Computed values

formula; symmetry; system; theory; remark; result
VSn3Se8; P-3m1; -; DFT (LDA); doubtful: it includes the strain energy of another functional's geometry; heat of formation -0.36 eV/atom
Fe3PtPd2Ni2; Amm2, No. 38; (010)-plane biaxial strain: +1%; EV93; -; magnetic moment per atom 1.38 μB per atom
In2Al2NAs3; P3m1, No. 156; -; GFN1-xTB (tight binding); -; volume per atom 21.8 Å³/atom
HfO3; Cmcm, No. 63; (010)-plane biaxial strain: -0.5%; r²SCAN+D3(BJ); -; "median optical excitation energy 10.12 eV; E_strain 0.768 meV atom⁻¹; direction-averaged in-plane stress σ_ip (positive for tension) -1.810 GPa"
ZnInN; P4/nmm; -; DFT (LDA); -; density of states within about 0.2 eV of the Fermi energy 0.335 states/eV per atom
BaCu2InSe3S; Cm, No. 8; -; DFT (r2SCAN); -; "lattice parameter a 8.538 Å; cell length b 9.627 Å; unit cell dimension c 6.395 Å; D_calc 5.463 g/cm^3; mean NN distance 2.552 Å; lattice angle β of the conventional cell 131.4 deg"
In7GaP2As6; Pmm2, No. 25; (001)-plane biaxial strain: +1%; DFT (r2SCAN); -; "lattice parameter a 4.286 Å; cell length b 8.577 Å; unit cell dimension c 11.88 Å; D_calc 5.267 g/cm^3; mean NN distance 2.566 Å; shortest As nearest-neighbour distance 2.486 Å"
Pb2CdS3; I4/mmm; +1% biaxial strain in the (110) plane; DFT (r2SCAN); -; calculated smallest direct gap 1.341 eV